| crystal | symmetry | case | theory | remark | result |
|---|---|---|---|---|---|
| substitutional F at the Si site 5.0 Å below the Ni/Si-terminated NiSi(010) surface | - | unit cell with b < a < c | rev-vdW-DF2 | this method missed its lab check on pure metals | reaction energy for substituting F for Si, consuming HF(g) and yielding ½ H2(g) and Si(s) 2.71 eV |
| amorphous InGaZnO4 (cooled at 270 K/ps) | - | In atom (bonded to 4 O and 1 H; to 6 O without the defect; 2.36 Å from the defect) at an O vacancy holding one H (charge +1; as H on metal; the missing O was bonded to 2 In, 1 Ga and 1 Zn; nearest metals Ga at 1.8 Å, Zn at 2.2 Å, In at 2.6 Å, In at 2.8 Å and Ga at 3.3 Å) | HSE06 on r²SCAN geometries | such values missed their lab check, which had only other elements; a learned potential made the glass | quadrupole coupling constant C_Q of ¹¹⁵In -267 MHz |
| S6SnTa3 | P6_3/mcm, hexagonal | relaxed using the r2SCAN functional | r²SCAN + Boltzmann transport with a constant mean free path | this method missed its lab check; so anisotropic that a polycrystal's value can lie far from the mean | apparent carrier concentration from the magnitude of the mean Hall coefficient at 295 K 0.520 ×10²² cm⁻³; Hall mobility per nm of mean free path at 295 K 3.18 cm² V⁻¹ s⁻¹ |
| beta-N4Si3 | P6_3/m, hexagonal | substitutional Zn on the Si site, charge 0, spin 1, about Cs symmetry, nucleus: Si with 4 N at 1.72 to 1.75 Å, 1.75 Å from the atom with the most spin, mean of 2 alike | r²SCAN on HSE06 geometries | the isotropic part lacks core polarization | ²⁹Si Fermi contact term 14.2 MHz; b(²⁹Si) (A∥ = a + 2b) 0.14 MHz |
| Si-Br scission by HF2⁻ (aq., SiH2(SiH3)-Br cluster for post-halogen-etch Si) | - | microsolvated by 3 extra waters, 1 mol/L etchant, associative route | DLPNO-CCSD(T)/CBS//B3LYP-D4 plus ωB97M-V/SMD solvation | this method missed its lab check; rough, as its top isn't a saddle | Gibbs energy of activation at 25 °C taken as the largest increase from the reactants or any preceding minimum 35.0 kJ mol⁻¹; decadic logarithm of the Eyring–Polanyi rate per bond in s⁻¹ at 25 °C with etchant at 1 mol dm⁻³ 6.7 |
| first intermediate in the aqueous cleavage of the Si-O bond of SiH(OH)2-OSiH3 (a cluster model of hydrogen silsesquioxane) by HF | - | 3 further explicit waters, etchant at 1 mol/L, associative path; at this point: adduct | B3LYP-D4/C-PCM | - | distance between the central Si and the leaving O 1.793 Å; Si–F distance to the incoming group 1.747 Å; new bond–leaving group bond angle 179 ° |
| H + Rb system (two neutral atoms in free space) | - | lowest-lying state found, measured from the free-atom dissociation limit | scalar-relativistic PBE0 | not checked against measurements | pair potential V(r) at r = 0.25 Å 485.1 eV; pair potential V(r) at r = 0.3 Å 329.2 eV; pair potential V(r) at r = 0.35 Å 236.4 eV; pair potential V(r) at r = 0.4 Å 176.2 eV; pair potential V(r) at r = 0.45 Å 134.3 eV; pair potential V(r) at r = 0.5 Å 103.5 eV |
| amorphous phase of In-Ga-Zn-O with 1:2:1 cation stoichiometry | - | O atom (bonded to 2 Ga and 1 Zn at 1.84 to 1.99 Å), melt-quench model no. 1, without defects | r²SCAN with semicore states | such values missed their lab check; a learned potential made the glass | ¹⁷O quadrupole coupling constant (C_Q) 5.18 MHz |
| monoclinic HfO2 | P2_1/c, monoclinic | substitutional C on the O site neighboring substitutional Y on the Hf site, charge 0, at a 3-fold site of O, C1 symmetry, atom: the defect's C, with 1 O, 2 Hf and 1 Y as neighbours | r²SCAN | - | largest principal self-force constant with all other atoms frozen 27.9 eV/Å²; self-force constant along the middle principal axis with the rest of the lattice frozen 14.3 eV/Å²; self-force constant along the softest principal axis with the rest of the lattice frozen 6.09 eV/Å² |
| amorphous Ga-Zn oxide (Ga:Zn = 1:1) | - | Zn atom (with a share of the trapped electrons; neighbours O at 2.00, 2.09 and 2.10 Å; nearest metal Zn at 2.50 Å; 4.71 Å from the defect) at interstitial H (charge -1; as a hydroxyl; nearest metals Ga at 2.3 Å, Zn at 2.5 Å, Zn at 2.8 Å, Zn at 2.9 Å and Zn at 3.0 Å) | HSE06 on r²SCAN geometries | such values missed their lab check; a learned potential made the glass; metals trap two of the electrons, and in HSE06 such forms are almost never as stable as charge +1; includes a lasting rearrangement of the glass | electric quadrupole interaction constant C_Q(⁶⁷Zn) 20.3 MHz; η (EFG) 0.80 |
| Pca2₁ Hf0.5Zr0.5O2 with 6.25% Nb on cation sites and 3.12% N on anion sites | - | σ = 0, one Hf15Zr15Nb2O62N2 SQS supercell, coherent polarization reversal with polar/spacer layer exchange | LDA | not checked against measurements; another path to the same state is lower | polarization reversal barrier 134.5 meV per formula unit |
| Co in place of one Ta atom 2.2 Å below the Ta(110) surface | - | - | rev-vdW-DF2 | this method missed its lab check on pure metals; its moment differs between functionals, so its structure may too; reference state: a lower magnetic state may have been missed | segregation energy E_seg with respect to the same type of site at a depth of 4.6 Å (negative if this site is favoured) 0.33 eV |
| O2Si | P3_121, trigonal | α-quartz phase, tensile loading in the [10-1-1] direction, remaining stresses relaxed to zero | r²SCAN | not checked against measurements; the functionals may not fail in the same way; the indices depend on the axes' setting, which may be turned 180° about c from the usual one; the crystal gives way abruptly | engineering tensile strain at peak stress 4.7 % |
| [Ni(C9H6NO)(H2O)4]+ in aqueous media | - | octahedral, triplet, ligand bound by 1 phenolic O and 1 ring N; ligand, in any protonation state: 8-hydroxyquinolinate | B3LYP-D4/C-PCM with no outer waters | - | maximum harmonic vibrational wavenumber 3828 cm^-1 |
| gas-phase dissociative electron attachment e⁻ + MoCpF2 → MoF2⁻ + Cp | - | - | B2GP-PLYP-D3(BJ)//ωB97X-D3(BJ) | not checked against measurements; a ground state's spin is unsure | 0 K thermochemical limit for the reaction 2.33 eV |
| gaseous LaCl3(PH3) | - | name: trichloro(phosphine)lanthanum | PBE0-D3(BJ)//ωB97X-D3(BJ) | not checked against measurements | ionization energy without geometry relaxation 10.21 eV; AIE 9.05 eV; vertical EA 0.57 eV; adiabatic electron affinity (AEA) 1.06 eV; first VDE of the corresponding monoanion 1.40 eV |